* Nb2N (P-31m), Ag on N's site, the lowest of the inequivalent sites, rich limits set by the pure elements or spontaneous vacancies, ignoring other compounds: PBEsol on r2SCAN geometries (remark: not checked against measurements) Ag impurity formation energy in the Nb-rich limit, referenced to bulk Ag 5.90 eV, Ag impurity formation energy in the N-rich limit, referenced to bulk Ag 9.12 eV
* an extra Co atom in borosilicate glass with four B to 15 Si, charge 0, mean over cells' lowest sites: DD-PBE0 on r2SCAN geometries (remark: not checked against measurements; the glass is a bond-switching model; this method may prefer other sites) incorporation energy relative to an isolated Co atom 0.21 eV